First-principles data

Compound	Case	Method	Remark	Potential energy of interaction with the atoms 1.1 Å apart [eV]	Potential energy of interaction with the atoms 1.2 Å apart [eV]	Potential energy of interaction with the atoms 1.3 Å apart [eV]	Potential energy of interaction with the atoms 1.4 Å apart [eV]	Potential energy of interaction with the atoms 1.5 Å apart [eV]	Potential energy of interaction with the atoms 1.6 Å apart [eV]
pair of neutral Se and Au atoms in vacuum	state: lowest found, energy reference: free atoms	scalar-relativistic MP2	not checked against measurements	136.0	84.25	52.05	31.73	18.76	10.44